DFT results

When an O atom (bonded to 1 In and 2 Ga; 3.41 Å from the defect) at an O vacancy (charge +2; the missing O was bonded to 1 In, 1 Ga and 2 Zn; nearest metals Zn at 2.0 Å, Ga at 2.1 Å, Zn at 2.1 Å, In at 2.9 Å and Zn at 3.1 Å) in low-density amorphous InGaZnO$_4$ (4.75 g/cm³) is calculated with DFT (r2SCAN) (remark: such values missed their lab check; a learned potential made the glass), the nuclear quadrupole coupling constant C_Q of ¹⁷O is 6.21 MHz and the asymmetry parameter of the nuclear quadrupole interaction is 0.18.